DFT results

compound & space group & case & experiment & functional & remark & result \\
\hline
CaRh$_6$As$_4$ & P$\bar{6}$m2, no. 187 & - & - & r2SCAN meta-GGA & - & electronic density of states near the Fermi level (within about 0.4 eV) 0.451 states/eV per atom \\
InGa$_2$AlP$_4$ & Amm2, no. 38 & neutral P on the Ga site (P$_{Ga}$) (site 1 of 2), 32 atoms per supercell & - & HSE06 hybrid DFT & - & computed largest energy gap near the Fermi level 0.541 eV; computed ε(lowest unoccupied) − ε(highest occupied) 0.000 eV; total magnetic moment per cell 0.000 μB; maximum atom-resolved spin moment 0.000 μB \\
AgSn (100) surface & I4/m, no. 87 & slab thickness = 15.9 Å & - & DFT (PBEsol) & - & surface energy per unit area 0.69 J m⁻² \\
HfZr3N4 & P4/mmm & F substituting for N (next to 6 Zr), 1 in 16 & - & r2SCAN meta-GGA & - & substitution energy 0.62 eV \\
Heusler MnRh$_2$Si & - & - & - & DFT (PBEsol) & - & total magnetic moment per atom 1.14 μB/atom \\
Y$_6$GaTe$_5$ & C2/m, no. 12 & neutral Y vacancy defect (Vac$_{Y}$) (site 2 of 2), 36 atoms per supercell & - & DFT-LDA & - & electronic density of states near the Fermi level (within about 0.4 eV) 0.399 states/eV per atom \\
Sn$_3$Si$_5$C$_3$Ge$_5$ & Pm, no. 6 & - & - & r2SCAN meta-GGA & - & unit-cell edge length a 6.589 Å; unit cell dimension b 3.758 Å; lattice parameter c 12.57 Å \\
Nb$_2$Co$_3$Zn$_2$ (10$\bar{1}$1) surface & R$\bar{3}$m, no. 166 & slab thickness = 10.7 Å & - & SOGGA & - & total magnetic moment per atom 0.03 μB/atom \\
Zr2IrP & P21/m & (001) surface, 14.1 Å film & - & r²SCAN+SOC & doubtful: it includes the strain energy of another functional's geometry & surface energy per unit area 1.87 J m⁻² \\
LaAuZnAs$_2$ & P3m1, no. 156 & - & - & r2SCAN meta-GGA & - & unit-cell edge length a 4.344 Å; lattice parameter c 6.981 Å \\
IrPt$_3$Sb$_8$ & R$\bar{3}$, no. 148 & neutral Sb vacancy defect (Vac$_{Sb}$) (next to 3 Pt and 1 Sb), vs. pure elements, 24 atoms/cell & - & rMS-RPBEl & doubtful: it includes the strain energy of another functional's geometry & energy of formation 2.89 eV \\
tistarite (titanium sesquioxide) & - & Ti-site Sc (Sc$_{Ti}$), 1 in every 16 substituted & - & HSE06 hybrid DFT & doubtful: a missing or small moment may come from starting with too little spin, or none & electronic density of states near the Fermi level (within about 0.4 eV) 0.075 states/eV per atom \\
Au$_5$Sb$_3$ & Pmm2, no. 25 & neutral Au on the Sb site (Au$_{Sb}$) (site 3 of 3), Au-rich case, periodic cell with 32 atoms & - & r2SCAN meta-GGA & doubtful: it includes the strain energy of another functional's geometry & energy of formation 0.21 eV \\
Ti$_3$TaNb & - & (110) slab, ~10 Å thick, indexed on the ordered crystal's axes, outermost Nb replaced by V & - & DFT (PBEsol) & - & electronic density of states near the Fermi level (within about 0.2 eV) 1.591 states/eV per atom; spin polarization P close to the Fermi level -0.12 %; maximum atom-resolved spin moment 1.254 μB \\
AlB$_2$N$_2$P & P3m1, no. 156 & - & - & r²SCAN+rVV10 & doubtful: the k-mesh, or the interpolation on it, may be too coarse & electronic density of states near the Fermi level (within about 0.4 eV) 0.060 states/eV per atom \\
Sn$_4$S$_6$SeTe & R3m, no. 160 & - & - & r²SCAN50 & - & computed bandgap energy 2.93 eV \\
Co$_3$PtPd$_2$ (100) surface & C2/m, no. 12 & slab thickness = 10.9 Å & - & DFT (PBEsol) & - & electronic density of states near the Fermi level (within about 0.2 eV) 1.150 states/eV per atom; spin polarization P close to the Fermi level -69.88 %; maximum atom-resolved spin moment 1.995 μB \\
La$_2$Pd$_2$PAsO$_2$ & P4mm, no. 99 & - & - & AM05 & - & electronic density of states near the Fermi level (within about 0.4 eV) 0.411 states/eV per atom \\
Mg$_3$RuRh$_2$Sn$_3$ (10$\bar{1}$0) surface & P$\bar{6}$2m, no. 189 & slab thickness = 19.5 Å & - & HSE06 hybrid DFT & doubtful: it includes the strain energy of another functional's geometry & surface energy per unit area 1.33 J m⁻² \\
NiCu$_3$ (110) surface & P4/mmm, no. 123 & slab thickness = 3.5 Å & bulk Cu0.75Ni0.25 (alloy, Fm-3m): band gap = 0 eV (metallic, no gap) & r2SCAN meta-GGA & - & computed bandgap energy 0.00 eV \\
Ag$_2$GaAl$_4$ (11$\bar{2}$0) surface & R$\bar{3}$m, no. 166 & slab thickness = 4.5 Å & - & HSE06 hybrid DFT & - & work function 4.26 eV \\
PtAgCu$_5$Al & R3m, no. 160 & Ag-site Mg (Mg$_{Ag}$), 1 in every 4 substituted & - & DFT (PBEsol) & - & electronic density of states near the Fermi level (within about 0.4 eV) 0.344 states/eV per atom \\
Al8PAs5Sb2 & Pm & neutral Al vacancy (site 6 of 8), 64-atom cell & - & r2SCAN meta-GGA & - & mean outward displacement of first-shell atoms from the defect site -0.269 Å; greatest distance moved by any host atom 0.662 Å \\
Ca$_2$AgAl$_7$ & P4mm, no. 99 & Ag-site Pb (Pb$_{Ag}$), 1 in every 4 substituted & - & PBEsol+D3(BJ) & doubtful: it includes the strain energy of another functional's geometry & substitution energy 1.10 eV \\
Ga2Al3PAs4 & Imm2 & - & - & DFT-LDA & - & reciprocal of the direction-averaged inverse hole effective mass 0.192 m0 \\
MnBr2 & P63mc & sheet, 1 layer & - & EV93 & - & total magnetic moment per atom 1.67 μB/atom \\
SrBe$_2$PAs (100) surface & I4mm, no. 107 & slab thickness = 5.6 Å & - & DFT (PBEsol) & doubtful: the cells may differ in a second way, such as a distortion that only some of them made, so their differences needn't come from the stated change & work function 3.90 eV \\
Y$_8$Si$_3$Te$_3$Se & R$\bar{3}$m, no. 166 & neutral Se on the Si site (Se$_{Si}$), vs. pure elements, 30 atoms/cell & - & DFT-LDA & doubtful: it includes the strain energy of another functional's geometry & energy of formation -2.24 eV \\
PdNi$_3$GeSi & P3m1, no. 156 & - & - & DFT (PBEsol) & - & softest optical mode frequency at q = 0 (negative if unstable) 102.7 1/cm \\
SrSnGeO$_5$ & C2/c, no. 15 & Ge-site In (In$_{Ge}$), 1 in every 4 substituted & - & r²SCAN+rVV10 & - & substitution energy 3.56 eV \\
Y$_6$Zn$_5$Al & Cmmm, no. 65 & - & - & DFT (PBEsol) & - & electronic density of states near the Fermi level (within about 0.4 eV) 0.842 states/eV per atom; Voigt–Reuss–Hill shear modulus 37.14 GPa; VRH-averaged elastic modulus E 93.99 GPa; Poisson's ratio (Hill) 0.266; longitudinal wave velocity of the polycrystalline aggregate 4.567 km s⁻¹; shear sound speed (polycrystalline) 2.580 km s⁻¹ \\
Ti$_6$RuSi$_{11}$ & P1, no. 1 & dopants far apart & - & HSE06 hybrid DFT & - & electronic density of states near the Fermi level (within about 0.4 eV) 0.347 states/eV per atom \\